Computed values

NiRh2S2 [No. 72] by r²SCAN → R(450 nm) 58 %, R(550 nm) 63 %, R(633 nm) 63 %, R(650 nm) 63 %
BaNdMn2O5 [No. 123] by r2SCAN+U → R(450 nm) 14 %, R(550 nm) 11 %, R(633 nm) 8 %, R(650 nm) 8 %
MgSbF5 [No. 14] by r²SCAN → mean Bader charge on magnesium atoms 1.80 e, mean Bader charge on antimony atoms 2.28 e, mean Bader charge on fluorine atoms -0.82 e
ZnCr2O7 [No. 4] by r²SCAN → E_hull 52 meV/atom, cohesive energy 4.52 eV atom⁻¹, crystal density 2.87 g/cm3